Computed values

initially bare Mo(110), then modified (added Br: 3.6 per nm²), recoil ejection of Br from the surface, kick along the outward normal to the Br atom, which has 3 Br-Mo bonds to the surface and is outermost, 0.84 nm² cell at 0 K, one trajectory after a recoil of 4.458 eV by r²SCAN molecular dynamics → largest force drawing Br back toward the surface 1.90 eV/Å, height gained by the bromine atom at the force maximum 0.70 Å, trajectory angle to the surface normal upon detachment of the bromine 5 degrees, in-plane kinetic energy of Br on leaving the surface 0.01 eV, E<sub>kin</sub> of the slab at the instant the ejected Br clears the surface 0.09 eV, max atomic displacement (slab atoms, at the time of Br escape) 0.14 Å